formula  space group  system  functional  result
GaAs  F-43m  under a constant hydrostatic pressure of 8 GPa, in tension along [111], other stresses relaxed, stress and strain counted from the hydrostatic state  DFT (r2SCAN)  stiffness of the softest long-wavelength acoustic mode at a tensile strain of 17.5% 14.6 GPa
InP  F-43m  under a constant hydrostatic pressure of 8 GPa, in tension along [111], other stresses relaxed, stress and strain counted from the hydrostatic state  DFT (r2SCAN)  stiffness of the softest long-wavelength acoustic mode at a tensile strain of 20% 6.9 GPa
TiN  Fm-3m, cubic  in shear on (110) along [001], other stresses relaxed  DFT (r2SCAN)  lowest Christoffel eigenvalue ρv² over all propagation directions at 21% shear strain 103.6 GPa; lowest Christoffel eigenvalue ρv² over all propagation directions at 28% shear strain 47.5 GPa
Rh  Fm-3m, cubic  under a constant hydrostatic pressure of 8 GPa, in shear on (111) along [11-2], other stresses relaxed, stress and strain counted from the hydrostatic state  DFT (r2SCAN)  lowest Christoffel eigenvalue ρv² over all propagation directions at 12.2% shear strain 32.7 GPa